CdHgSi2As4 (I-4, no. 82)
functional: r2SCAN with spin-orbit coupling
overall single-axis fraction of the VBM spin texture (r2SCAN): 50 %
CBM spin splitting (r2SCAN): 0.000 meV
linear spin-splitting coefficient at the conduction band minimum (r2SCAN): 0.20 eV Å
relative weight of the Rashba component in the r2SCAN conduction-band-edge spin texture: 0.00 %
single-axis share of the spin texture at the conduction band minimum in r²SCAN: 50 %
overall uniaxial spin fraction at the conduction band minimum in r²SCAN: 50 %